According to HSE06-D3(BJ)//r2SCAN+rVV10, the reaction O-H* + SiCl4 → O-SiCl3* + HCl on amorphous HfO₂ surface with an OH density of 6.7 nm⁻² (1.19 nm² cell) (remark: r2SCAN+rVV10 missed its lab check on barriers; a lower path may exist; an adduct forms first, over the path's highest saddle; one patch of a glass that a learned potential made; the saddle may be that of another motion) has an activation barrier (from the adsorbed state) of 0.78 eV, a transition-state energy (relative to the separated reactants, after an earlier step) of -0.88 eV and a transition-state energy of an earlier step on adsorption (relative to the separated reactants) of -0.26 eV.

At the r2SCAN+rVV10 level, the reaction C2H5* → C2H4 + H* at a full inhibitor layer of iodoethane (bound by EtI → C2H5* + I*; 1.7 per nm²) on clean TiN(100) (1.78 nm² cell) (remark: this method missed its lab check on layers' densities and losses) shows an activation barrier of 1.34 eV, a reaction energy (to the adsorbed products) of 0.96 eV, a reaction energy (to the separated products) of 1.78 eV and a desorption energy of the gaseous product of 0.81 eV.